freestanding (001)-oriented HfO₂ thin film 6 cation layers thick, cut from the ferroelectric orthorhombic Pca2_1 phase, polar axis c, each side gains 1 HCl for every 26 Å² cell, face names follow the film's polarization when cut by one-shot HSE06 on r2SCAN+rVV10 orbitals and geometries (remark: not checked against measurements) => energy of the crystal that it was cut from relative to the bulk monoclinic (P21/c) phase 71.9 meV per cation
slab model of the antipolar orthorhombic Pbca Hf₀.₅Zr₀.₅O₂ (011) surface (free-standing, 3 cation layers), indices defined for lattice constants 10.0, 5.2, 5.1 Å, hafnium and zirconium occupying alternate planes, nothing adsorbed by LDA on r2SCAN+rVV10 geometries (remark: not checked against measurements) => energy of the crystal that it was cut from relative to the bulk monoclinic (P21/c) phase 26.8 meV per cation
a free-standing (112) film of 8 cation layers cut from tetragonal (P42/nmc) ZrO2, indexed on a 3.6 × 3.6 × 5.2 Å cell, in-plane lattice relaxed, with areas as cut, bare by one-shot HSE06 on r2SCAN+rVV10 orbitals and geometries (remark: not checked against measurements) => energy of the crystal that it was cut from relative to the bulk monoclinic (P21/c) phase 96.6 meV per cation